LDA run on MgTiIrGa in F-43m finished: Δn (n_e − n_o) = 0.000
r2SCAN+D3(BJ)-ATM run on orthorhombic K2CdO2 in Pbcn finished: theoretical electronic band gap = 1.87 eV
PBEsol run on Co2Ni2Cu, (10-10) film, about 8 Å thick (on the ordered crystal's own axes), with Ir for the outermost Ni finished: average nearest-neighbor distance ⟨d_NN⟩ = 2.388 angstrom, thickness d from the bottommost to the topmost atom = 7.913 angstrom, nearest-neighbour distance from a substitution site to the rest of the slab = 2.448 angstrom
r2SCAN+D3(BJ) run on L12 ZrPt3 (111) surface in Pm-3m, d_slab = 9.2 Å (remark: doubtful) finished: density of states within about 0.2 eV of the Fermi energy = 0.462 states/eV per atom
HISS run on tetragonal YRh2GaSi in P4/nmm, Hf-for-Y substitution, 1-in-8 replacement finished: density of states within about 0.4 eV of the Fermi energy = 0.302 states/eV per atom
HSEsol+SOC run on Hf2ZrS3Se3 in P31m finished: theoretical E_g (direct) = 2.037 eV, harmonic average of the effective mass of holes over crystal directions = 0.290 mₑ
LDA run on zinc-blende CdS in F-43m, Sr substituting for Cd, 1 in 16 finished: theoretical largest energy gap near the Fermi level = 1.020 eV, theoretical HOMO-LUMO gap = 1.020 eV; vs lab value: undoped CdS (sphalerite, F-43m): band gap 2.42 eV (298 K)
PBEsol run on BaHfAu2Ga2 in P-6m2, (11-20) surface, 6.7 Å film finished: work function φ = 3.70 eV
r2SCAN run on PdSnSe4 in C2/m (remark: doubtful: it includes the strain energy of another functional's geometry) finished: formation energy from the elements = -0.37 eV per atom
HSE06 run on triclinic Cd4Sn5GeO16 in P-1 finished: theoretical largest energy gap near the Fermi level = 2.641 eV, theoretical HOMO-LUMO gap = 2.641 eV
r2SCAN+D3(BJ)-ATM run on tetragonal CaIr2SiGe in P4/nmm finished: formation energy from the elements = -0.86 eV per atom
PET-OMat-S (machine-learned potential) run on tetragonal TiNiCu2 in P4/nmm finished: G_Hill = 49.70 GPa, E_Hill = 134.0 GPa, c11 = 177.4 GPa, c12 = 159.2 GPa, c13 = 98.30 GPa, c33 = 255.3 GPa
optPBE-vdW run on cubic ScAgZnAl in F-43m finished: density of states within about 0.2 eV of the Fermi energy = 0.311 states/eV per atom, average band velocity magnitude at E_F = 7.754 10⁵ m/s
HSE06 run on tetragonal Zr8Bi (001) surface in I4/mmm, d_slab = 6.3 Å (remark: doubtful: it includes the strain energy of another functional's geometry) finished: surface formation energy = 1.48 J/m2
HSE12 run on orthorhombic SrLa3Ti4O12 in Pmm2, N-for-O substitution (site 2 of 6), 1-in-24 replacement finished: density of states within about 0.4 eV of the Fermi energy = 0.211 states/eV per atom
r2SCAN+D3(BJ) run on monoclinic TiSnSSe3 in Pm finished: density of states within about 0.2 eV of the Fermi energy = 0.219 states/eV per atom
HSE06 run on monoclinic Sc2TiZnN in P2/m, Al-for-Zn substitution, 1-in-6 replacement finished: energy of substitution = -0.53 eV
HSE06 run on orthorhombic Li2CdSiO4 in Pmn21, In-for-Si substitution, 1-in-4 replacement (remark: doubtful: it includes the strain energy of another functional's geometry) finished: energy of substitution = 8.56 eV
r2SCAN+SOC run on orthorhombic Sr5Pd2Ag in Fmmm, neutral Sr self-interstitial, calculated in a cell of 32 atoms finished: density of states within about 0.4 eV of the Fermi energy = 0.609 states/eV per atom
PBEsol run on NbO-type tungsten mononitride, O-for-N substitution, 1-in-12 replacement finished: density of states within about 0.4 eV of the Fermi energy = 0.301 states/eV per atom
MGGAC run on monoclinic HfZr3N4 in C2/m, C-for-N substitution (next to 1 Hf and 5 Zr), 25% C substitution finished: density of states within about 0.4 eV of the Fermi energy = 0.274 states/eV per atom
r2SCAN run on tetragonal V2Ir3Al in P4/mmm, Ge-for-Al substitution, 1-in-4 replacement finished: energy of substitution = 1.79 eV
PBEsol run on hexagonal dihafnium sulfide (11-20) surface in P63/mmc, d_slab = 6.7 Å finished: density of states within about 0.2 eV of the Fermi energy = 0.769 states/eV per atom
r2SCAN run on Ca3Bi2Sb in P63/mcm, Ti substituting for Ca, 8.33% Ti finished: theoretical HOMO-LUMO gap = 0.000 eV